Calculated properties

| Compound | Case | Functional | Remark | Result |
|---|---|---|---|---|
| Hf(NMe2)4 adsorbed on Si0.5Ge0.5(100)-(2×1), with one H on each dimer atom | intact molecule, surface coverage 0.82 nm^-2 | r2SCAN+rVV10 | one random arrangement of the alloy | adsorbate net charge from Bader analysis 0.00 e; E_vac(after adsorption) − E_vac(before adsorption) -0.25 eV |
| heavily doped SiGe (F-43m) with 3.12% substitution of Si by B ([B] = 7.3×10²⁰ cm⁻³) | chemically ordered alloy, periodic neutral impurities, r2SCAN lattice of the undoped host, spin-orbit coupling neglected | HSE06 on r2SCAN geometries | not checked against measurements | VBM shift upon doping, with host-core alignment 0.097 eV; spectral weight retained by the valence band edge 99 %; boron character of the valence band edge 1.7 %; ΔE_C on doping (host-core aligned) 0.059 eV; spectral weight retained by the conduction band edge 100 %; B-projected weight of the conduction-band edge 0.7 % |
| gas-phase reaction Ti(NH2)2(NMe2)2 → Ti(NH2)(NMe2)2 + NH2 | - | PBE0-D3(BJ) | - | Ti-N bond length to the leaving ligand in the reactant 1.913 Å; sum of Wiberg-Mayer bond orders to the leaving ligand 0.97; relaxed force constant of the dissociating bond 298 N/m; Bader charge of the leaving ligand in the reactant -0.58 e; unrelaxed electronic dissociation energy 407 kJ/mol |
| amorphous GaZnO_x (Ga/Zn = 1/5) | H atom (neighbours Zn at 1.67 Å (which has 3 O), Zn at 1.78 Å (4 O); nearest O at 2.46 and 2.71 Å) at interstitial H (charge 0; as H on metal; nearest metals Zn at 1.7 Å, Zn at 1.8 Å, Zn at 3.1 Å, Zn at 3.3 Å and Ga at 3.3 Å) | LAK on r2SCAN geometries | a learned potential made the glass; the structure isn't a minimum in HSE06; this form is never the stable one in HSE06 | ¹H isotropic hyperfine parameter a 274 MHz; smallest-magnitude eigenvalue of the ¹H hyperfine matrix 273 MHz; principal value of A(¹H) with the second-largest magnitude 273 MHz; ¹H HFCC (largest-magnitude principal component) 275 MHz |
| lone Cd adatom on a suspended h-BN sheet, one layer thick, with a tetravacancy of one N and its three neighbours, its 6 edge atoms each saturated with one H | at the first-order saddle point of the penetration path | r2SCAN+rVV10 | - | out-of-plane distance from the center plane of the sheet 0.08 Å; Bader charge of Cd 0.10 e; m_Hirshfeld(Cd) 0.00 μ_B; N↑ − N↓ 0 μ_B; shortest Cd–H distance d_min 2.19 Å; shortest Cd–N distance d_min 2.63 Å |
| otherwise H-covered 4H-SiC(000-1) with bilayer steps | reaction N2(g) → N2* (addition to dangling bonds; one N atom bonds to each site) at an atom of a step's edge and the lower terrace's nearest (bare Si and bare C), 2.62 nm² cell | transition-state theory on r2SCAN+rVV10 | this method missed its lab check on barriers; a barrierless path may exist | log10 of the gas-surface reaction rate in s⁻¹ per free site at a reactant gas pressure of 1 Torr and 1100 °C 4.2; log10 of the gas-surface reaction rate in s⁻¹ per free site at a reactant gas pressure of 1 Torr and 1350 °C 4.3; log10 of the gas-surface reaction rate in s⁻¹ per free site at a reactant gas pressure of 1 Torr and 1600 °C 4.4 |
| fluorine–tin neutral-atom pair in isolation | lowest electronic state found, head-on collision, vs. center-of-mass energy | scalar-relativistic Hartree-Fock | not checked against measurements | r_min(E = 1000 eV) 0.4837 Å; r_min(E = 3000 eV) 0.3153 Å |
| pyrrole adsorbed on amorphous SiO2 with 2.1 OSiMe3 and 2.1 OH per nm² | intact molecule, surface coverage 0.69 nm^-2 | ωB97M-V//r2SCAN+rVV10 | not checked against measurements; distant slab atoms move, so it may depend on the cell's size; one small patch, and a learned potential made the glass; the surface is metastable, as it has a lower form | adsorption energy, defined as E(adsorbate/surface) − E(surface) − E(free adsorbate) -0.64 eV |
| wurtzite GaN with Gd on 16.7% of the cation sites | (0001) film at +1% biaxial strain, one quasi-random Ga40Gd8N48 cell, uniform polarization reversal through the layered hexagonal structure | DFT-LDA | not checked against measurements | barrier height for polarization switching 410.2 meV per formula unit; ΔE(reversed − initial), same dopant site occupancy 3.2 meV per formula unit |
| O diffusion into the Al-terminated θ-CuAl2(001) surface | 1.4 oxygen atoms nm⁻², surface to subsurface (depth ≤ 2.15 Å), most stable site in each region | r2SCAN+rVV10 + harmonic transition-state theory on rescaled rev-vdW-DF2 geometries and vibrations | not checked against measurements | lg(k/s⁻¹) at 200 °C -8.5; lg(k/s⁻¹) at 300 °C -4.8; lg(k/s⁻¹) at 400 °C -2.1 |
| slab model of the orthorhombic Pca21 HfO2 (100) surface (free-standing, 6 cation layers) | polar axis c, 1×2 cell, bare, doped with 1 Al for Hf and 1 interstitial H per 51 Å² cell, dopants in the outermost cation layer | r2SCAN on r2SCAN+rVV10 geometries | not checked against measurements; the doped film is only metastable | solution energy (corundum and H2O consumed, monoclinic HfO2 formed) -1.158 eV per Al; change in the vacuum level difference across the slab relative to the undoped slab (surface closer to the dopants minus surface farther away) -0.13 eV |
| SiMe2Cl2 adsorbed on Ir(111), with a quarter layer of O in fcc hollows (2×2) | coverage 0.98 per nm², reacted: split into SiC2H6Cl (on Ir and O) and Cl (on Ir), 1 Si-Cl bond opened | rev-vdW-DF2 | not checked against measurements; other products may be lower | reactive adsorption energy from the gas (negative if exothermic) -1.74 eV |
| reaction MoO2F2(g) + 3/2 Si2H6(g) → Mo(s) + SiF2(g) + 2 SiO(g) + 9/2 H2(g) | - | RPBE//rev-vdW-DF2 | this method missed its lab check, putting depositions too far uphill | ZPE-uncorrected reaction energy (electronic energies only) 2.37 eV; Gibbs reaction energy at 200 °C, all gases at 1 bar each -0.82 eV; Gibbs reaction energy at 300 °C, all gases at 1 bar each -1.43 eV; Gibbs reaction energy at 400 °C, all gases at 1 bar each -2.04 eV |
| dissociation of adsorbed SiF3N(CH3)2 into adsorbed SiF2N(CH3)2 and F on the Co/Si-terminated CoSi(100) surface | - | optB88-vdW//rev-vdW-DF2 | the same calculation in rev-vdW-DF2 missed its lab check | activation energy from the adsorbed reactant 0.76 eV; transition-state level on the energy profile, with the gas-phase reactant as zero -0.23 eV |
| InGaZnO4 quenched into the amorphous state at 3 K ps⁻¹ | O atom (bonded to 2 In and 2 Zn; 3.64 Å from the defect) at interstitial H (charge -1; as H on metal; nearest metals In at 1.9 Å, In at 2.0 Å, Ga at 2.7 Å, Ga at 2.8 Å and Zn at 3.0 Å) | r²SCAN | not checked against measurements; a learned potential made the glass; usually not the lowest form at this charge; without the cell's charged background, about 0.2 eV higher per unit of positive charge; with the core hole its sign may differ | O 1s BE shift (initial state only) vs. mean O BE of the defect-free film -0.24 eV; defect-induced initial-state shift in the O 1s binding energy of the same atom -0.18 eV |
| H_i in a-In-Ga-Zn-O (In:Ga:Zn = 3:1:1) | E_F − E_CBM = 0, Δμ = 0 with respect to ½H2 | HISS | a learned potential made the glass; the activation energy is too high, to judge by measurements | standard deviation over samples of the lowest formation energy plus long-range migration barrier, charge +1 0.15 eV |
| gas-phase fragmentation of TaOBr⁺ to Br⁺ and neutral TaO | - | ωB97M-V//ωB97X-D3(BJ) | not checked against measurements | dissociation energy D_0 7.38 eV |
| unimolecular decomposition LaCl2⁻ → Cl + LaCl⁻ in vacuum | - | ωB97M-V//ωB97X-D3(BJ) | not checked against measurements | dissociation energy D_0 5.57 eV |
| reaction AlH2(Me-amd)* → AlH(Me-amd)* + H* on Rh(111) | Me-amd: N,N'-dimethylacetamidinate | harmonic transition-state theory on RPBE//rev-vdW-DF2 | the path may not begin at the reactant's pose; no saddle was found on the path | log10 of the backward rate constant in site⁻¹ s⁻¹ at 300 °C and unit coverages 13.1; base-10 logarithm of the reactive sticking coefficient at 300 °C 0.0 |
| surface-hydroxylated m-HfO2(-111) (2.3 OH_t and 2.3 OH_br per nm²) | surface Hf atom (bonded to 6 O, and to S of the adsorbate; 1.8 Å below the adsorbate-free surface's top heavy atom) beside intact adsorbed PhSH, areal coverage of 0.76 per square nanometer | PBEsol ΔSCF on r2SCAN+rVV10 geometries | its lab check passed, but had no case like this; its calibration, in a metal, may not carry over; less sure for a transition metal in a compound | Hf 4f7/2 XPS peak position on a binding-energy scale zeroed at the adsorbate-free surface's vacuum level and calibrated with one measured line 21.01 eV |
| amorphous In-Ga-Zn-O (In:Ga:Zn = 2:1:3) | Zn atom (bonded to 4 O; 2.10 Å from the defect) at an O vacancy (charge +2; the missing O was bonded to 1 In, 1 Ga and 2 Zn; nearest metals Zn at 2.1 Å, Zn at 2.1 Å, In at 2.4 Å, Ga at 2.6 Å and In at 3.0 Å) | HSE06 on r2SCAN geometries | such values missed their lab check; a learned potential made the glass | ⁶⁷Zn quadrupolar coupling constant C_Q 21.6 MHz |
| bare Ru(0001) | tetrakis(dimethylamido)hafnium adsorbed on a full inhibitor layer of hexafluoroacetylacetone (enol) (bound by Hhfac → C5HO2F6* + ½ H2; 2.5 per nm²), 1.57 nm² cell | r2SCAN+rVV10 | not checked against measurements | molecular adsorption energy (negative if bound) -0.87 eV |
| amorphous Si3N4 with 4.3 NH2 and 4.3 NH per nm² | bis(ethylcyclopentadienyl)ruthenium adsorbed on a full inhibitor layer of HCOOH (bound by HCOOH + NH2* → CHO2* + NH3; 4.3 per nm²), less one molecule per cell,, 1.16 nm² cell | HSE06-D3(BJ)//r2SCAN+rVV10 | not checked against measurements; crowded by its periodic images; one patch of a glass that a learned potential made; the slab has a lower form | molecular adsorption energy (negative if bound) -1.11 eV |
| Mn at the coincidence interface of Cu(111) with Ti-terminated TiN(111) | substituting on the most compressed Cu site, one solute atom per 0.66 nm², matched at 4:3 surface cells, rotated by 30°, TiN strained by -2.4% and -2.4% | r²SCAN | not checked against measurements; an idealized interface, with no sites tried inside the TiN | E_seg vs. substitutional solute in bulk Cu (E_seg < 0: segregation favored) 0.00 eV |
| N(CH3)2(ads) on Mo5Si3(110) with Si termination | - | RPBE//rev-vdW-DF2 | the same calculation in rev-vdW-DF2 missed its lab check | formation energy referenced to gas-phase CH4, NH3 and H2 1.82 eV |
| oxygen–ruthenium neutral-atom pair in isolation | lowest-lying state found, measured from the free-atom dissociation limit | scalar-relativistic MP2 | not checked against measurements | interaction energy at a separation of 0.3 Å 2739.9 eV; interaction energy at a separation of 0.35 Å 1859.9 eV; interaction energy at a separation of 0.4 Å 1312.8 eV; interaction energy at a separation of 0.45 Å 956.1 eV; interaction energy at a separation of 0.5 Å 708.4 eV; interaction energy at a separation of 0.6 Å 385.8 eV |
| the second intermediate in the aqueous cleavage of the Hf-O bond of Hf(OH)2F-OHf(OH)3 (a cluster model of HfO2) by H3PO4 | 3 further explicit waters, etchant at 1 mol/L, a path on which the metal first binds the new group; at this point: with the bond whole and a new group other than water on the metal | B3LYP-D4/C-PCM | - | Hf–O distance to the leaving group 2.383 Å |
| NH3 adsorbed on diamond(111), with one H on each top C atom | coverage 1.14 per nm², intact | RPA+rSE@PBEsol//r2SCAN+rVV10 | not checked against measurements | adsorption energy, defined as E(adsorbate/surface) − E(surface) − E(free adsorbate) -0.11 eV |
| pristine tungsten (110) substrate | C atom (in C2H6Si; bonded to 3 H and Si) of the adsorbed product of the step SiMe3* → SiMe2* + Me* (earlier: SiMe3(NMe2) dissociates at its bond to NMe2), areal coverage of 0.88 per square nanometer | RPBE ΔSCF on r2SCAN+rVV10 geometries | not checked against measurements; the product may have lower forms | shift in carbon 1s binding energy, after adding the work function of the surface without adsorbate, from that of C bonded to 3 H and one Si in N,N-dimethyltrimethylsilylamine vapour -1.04 eV |
| wurtzite AlN with Sc on 50% of the cation sites, with the dopants confined to every second basal plane | stress-free, Al24Sc24N48 cell, single domain | r²SCAN | - | piezoelectric charge coefficient (d31) -7.3 pm/V; piezoelectric charge coefficient (d15) -4.0 pm/V |
| Ca-doped polar orthorhombic HfO2 (Pca2₁) with Ca on 3.12% of cation sites and charge-compensating vacancies on 1.56% of O sites | film orientation (001), biaxial strain 0%, alloy model: one Hf31CaO63 SQS, domain state: single, tensor axes: 1 = long axis, 3 = P direction from the fluorite reference | GGA-PBEsol | not checked against measurements | effective thin-film piezoelectric coefficient d33,f (substrate-clamped, along the surface normal) -3.21 pm/V |
| the gas-phase dissociative electron attachment e⁻ + CuH(dmap) → CuH⁻ + dmap | dmap: 1-dimethylamino-2-propoxo | ωB97M-V//ωB97X-D3(BJ) | not checked against measurements | thermodynamic energy threshold E_thr at 0 K 2.34 eV |